Computed values

Crystal  Space group  Functional  Mean density of states in a window of roughly ±0.4 eV centred on EF [states/eV per atom]
Sc₃NiAl₅  P31m  DFT-PBEsol  0.389